1. baddeleyite-type HfO2, O_i defect, total magnetic moment 0 μB for q = 0 and 1 μB for q = -1: HISS (remark: one charge is never the lowest (negative U)) offset ΔQ of the potential energy curve minima for charge states 0 and -1 6.54 amu^½ Å, ΔR_max between charge states 0 and -1 1.03 Å
2. 3C-SiC (space group F-43m), vacancy of Si, net spin 1 μB at charge +1 and 0 μB at charge 0: DD-r²SCAN (remark: the same atoms are lower as another defect; may be a broken-symmetry spin state; the spin is unsure) offset ΔQ of the potential energy curve minima for charge states +1 and 0 0.56 amu^½ Å, ΔR_max between charge states +1 and 0 0.09 Å